DFT results

hexagonal Rb2MnF6, double counting: following, bands: pbesol, kelvin: 1200 by PBEsol+DMFT at 1200 K, paramagnetic → DMFT long-time local moment along one axis in the paramagnetic state, maximum over sites 2.96 μB, maximum DMFT instantaneous local moment √⟨m_z²⟩ 3.11 μB